Calculated properties

formula  case  method  remark  energy difference ΔE with respect to N at the surface adsorption site [eV]
subsurface interstitial N in stepped Mo(321)  N coverage 10.8 atoms/nm² (6 per cell), most weakly bound atom at its most stable site 2.15–4.3 Å below the surface, the rest staying adsorbed  RPBE on rescaled rev-vdW-DF2 geometries  the same calculation in rev-vdW-DF2 missed its lab check on pure metals; a whole plane shifted sideways, so it may depend on the slab's size  1.26